Calculations on the reaction [C5H9O2]* + Hf(NMe2)4 → NMe2* + [C5H9O2]Hf(NMe2)3 (Hf(NMe2)4 = tetrakis(dimethylamido)hafnium) at a full inhibitor layer of pivalic acid (bound by tBuCOOH + NH2* → C5H9O2* + NH3; 3.4 per nm²) on amorphous Si3N4, surface groups: 4.3 NH2/nm² + 4.3 NH/nm² (1.16 nm² cell) with ωB97M-V//r²SCAN+rVV10 (remark: not checked against measurements; from a constrained structure, not a true saddle; its edge-sharing tetrahedra may be unusually reactive; one patch of a glass that a learned potential made; other bonds change too; the slab has a lower form) yield a transition-state energy (relative to the separated reactants) of 5.00 eV and an activation barrier (from the adsorbed state) of 5.75 eV.
With HSE06-D3(BJ)//r²SCAN+rVV10, we obtain for the etch step *NH + HBr(g) → Br (on 1 Ga) + *NH-H (HBr splitting its H-Br bond) on GaN(10-10) surface with one terminal Ga-F bond per top-layer Ga and one terminal N-H bond per top-layer N (0.99 nm² cell) (remark: not checked against measurements) an activation barrier (from the adsorbed state) of 2.00 eV, a transition-state energy (relative to the separated reactants) of 1.48 eV and a reverse barrier of 0.65 eV.
Calculations on an O atom (bonded to 1 In and 2 Ga at 1.85 to 2.17 Å) in a-InGaO (In:Ga = 1:2) (defect-free, quenched sample 1) with r²SCAN with semicore states (remark: such values missed their lab check; a learned potential made the glass) yield a quadrupole coupling C_Q of ¹⁷O of 6.18 MHz.
With r2SCAN, we obtain for off-center B on the Rh site in cubic rhodium (Rh) [Fm-3m] (remark: not checked against measurements) a formation energy relative to that of B's most stable site of 1.23 eV.